Computed values

According to PBEsol, ordered In0.5Ga0.5P0.25As0.5Sb0.25 (space group Pm) has an E_mix (ref. Ga4PAs2Sb and In4PAs2Sb, both Pm) of 18.23 meV/atom.